First-principles data

amorphous indium gallium zinc oxide with an atomic ratio of In:Ga:Zn = 1:1:4, O atom (neighbours Ga at 1.84 Å (which has 3 O), Ga at 1.86 Å (4 O), Zn at 2.02 Å (4 O); 2.68 Å from the defect) at an O vacancy holding one H (charge 0; as H on metal; the missing O was bonded to 2 Ga and 2 Zn; nearest metals Ga at 1.8 Å, Zn at 1.8 Å, Zn at 2.5 Å, Ga at 2.6 Å and Zn at 3.3 Å); HSE06 on r²SCAN geometries (remark: not checked against measurements; a learned potential made the glass; it may ionize in a larger cell; this form is never the stable one in HSE06); contact hyperfine parameter for O-17: -55.3 MHz; principal ¹⁷O hyperfine coupling constant of smallest magnitude: -42.2 MHz; ¹⁷O hyperfine coupling A_yy (intermediate-magnitude principal value): -42.7 MHz; ¹⁷O hyperfine tensor eigenvalue of greatest magnitude: -80.8 MHz
amorphous indium gallium zinc oxide with an atomic ratio of In:Ga:Zn = 1:3:2, O atom (neighbours Ga at 1.86 Å (which has 3 O), Ga at 1.88 Å (4 O), Zn at 1.96 Å (4 O); 2.74 Å from the defect) at an O vacancy with one H 3.6 Å away (charge 0; as H on metal; the missing O was bonded to 1 Ga and 3 Zn; the metals nearest to the vacant site are Zn at 1.4 Å, Ga at 1.8 Å, Ga at 3.2 Å, Zn at 3.4 Å and Ga at 3.6 Å); r2SCAN (remark: not checked against measurements; a learned potential made the glass; this form is never the stable one in HSE06); contact hyperfine parameter for O-17: -55.2 MHz; principal ¹⁷O hyperfine coupling constant of smallest magnitude: -44.4 MHz; ¹⁷O hyperfine coupling A_yy (intermediate-magnitude principal value): -44.8 MHz; ¹⁷O hyperfine tensor eigenvalue of greatest magnitude: -76.5 MHz
amorphous In-Ga-Zn oxide (In:Ga:Zn = 5:1:6), O atom (neighbours Zn at 2.05 Å (which has 4 O), In at 2.15 Å (6 O), In at 2.20 Å (5 O), In at 2.31 Å (5 O); 3.27 Å from the defect) at an O vacancy holding one H (charge 0; as H on metal; the missing O was bonded to 1 In, 1 Ga and 2 Zn; nearest metals Ga at 1.6 Å, In at 2.0 Å, Zn at 2.6 Å, Zn at 2.7 Å and Zn at 2.7 Å); HSE06 on r²SCAN geometries (remark: not checked against measurements; a learned potential made the glass; it may ionize in a larger cell; this form is never the stable one in HSE06); contact hyperfine parameter for O-17: -59.7 MHz; principal ¹⁷O hyperfine coupling constant of smallest magnitude: -49.4 MHz; ¹⁷O hyperfine coupling A_yy (intermediate-magnitude principal value): -49.6 MHz; ¹⁷O hyperfine tensor eigenvalue of greatest magnitude: -80.1 MHz
amorphous Ga-Zn oxide (Ga:Zn = 1:2), O atom (neighbours Zn at 1.92 Å (which has 4 O), Zn at 1.97 Å (3 O), Zn at 1.99 Å (4 O), Zn at 2.01 Å (4 O); 3.24 Å from the defect) at an O vacancy holding one H (charge 0; as H on metal; the missing O was bonded to 1 Ga and 3 Zn; nearest metals Ga at 1.7 Å, Zn at 2.0 Å, Zn at 2.8 Å, Zn at 3.1 Å and Ga at 3.5 Å); LAK on r²SCAN geometries (remark: not checked against measurements; a learned potential made the glass; the structure isn't a minimum in HSE06; it may ionize in a larger cell; this form is never the stable one in HSE06); contact hyperfine parameter for O-17: -66.3 MHz; principal ¹⁷O hyperfine coupling constant of smallest magnitude: -60.9 MHz; ¹⁷O hyperfine coupling A_yy (intermediate-magnitude principal value): -61.2 MHz; ¹⁷O hyperfine tensor eigenvalue of greatest magnitude: -76.8 MHz
amorphous indium gallium zinc oxide with an atomic ratio of In:Ga:Zn = 2:3:1, O atom (neighbours Ga at 1.85 Å (which has 4 O), Ga at 1.85 Å (5 O), In at 2.12 Å (3 O); 4.66 Å from the defect) at an O vacancy holding one H (charge 0; as H on metal; the missing O was bonded to 1 In and 2 Ga; nearest metals Ga at 1.8 Å, Ga at 2.0 Å, In at 2.5 Å, In at 2.6 Å and Ga at 3.5 Å); LAK on r²SCAN geometries (remark: not checked against measurements; a learned potential made the glass; it may ionize in a larger cell; this form is never the stable one in HSE06); contact hyperfine parameter for O-17: -85.0 MHz; principal ¹⁷O hyperfine coupling constant of smallest magnitude: -76.0 MHz; ¹⁷O hyperfine coupling A_yy (intermediate-magnitude principal value): -77.0 MHz; ¹⁷O hyperfine tensor eigenvalue of greatest magnitude: -100 MHz
amorphous In-Ga oxide (In:Ga = 1:1), O atom (neighbours Ga at 1.95 Å (which has 5 O), Ga at 2.11 Å (4 O), In at 2.18 Å (4 O), In at 2.32 Å (6 O); 2.69 Å from the defect) at an O vacancy with one H 3.1 Å away (charge 0; as H on metal; the missing O was bonded to 1 In and 2 Ga; the metals nearest to the vacant site are Ga at 1.9 Å, Ga at 2.2 Å, In at 2.2 Å, Ga at 2.6 Å and Ga at 3.5 Å); HSE06 on r²SCAN geometries (remark: not checked against measurements; a learned potential made the glass; it may ionize in a larger cell; this form is never the stable one in HSE06); contact hyperfine parameter for O-17: -129 MHz; principal ¹⁷O hyperfine coupling constant of smallest magnitude: -111 MHz; ¹⁷O hyperfine coupling A_yy (intermediate-magnitude principal value): -112 MHz; ¹⁷O hyperfine tensor eigenvalue of greatest magnitude: -164 MHz
underdense amorphous InGaZnO4 of density 5.24 g/cm³, O atom (neighbours Ga at 1.83 Å (which has 4 O), Zn at 1.88 Å (2 O), In at 2.14 Å (5 O); 2.95 Å from the defect) at an O vacancy holding one H (charge 0; as H on metal; the missing O was bonded to 2 In, 1 Ga and 1 Zn; nearest metals Zn at 1.7 Å, Ga at 1.9 Å, In at 2.3 Å, In at 2.6 Å and In at 3.9 Å); LAK on r²SCAN geometries (remark: not checked against measurements; a learned potential made the glass; this form is never the stable one in HSE06); contact hyperfine parameter for O-17: -13.4 MHz; principal ¹⁷O hyperfine coupling constant of smallest magnitude: -6.9 MHz; ¹⁷O hyperfine coupling A_yy (intermediate-magnitude principal value): -7.1 MHz; ¹⁷O hyperfine tensor eigenvalue of greatest magnitude: -26.3 MHz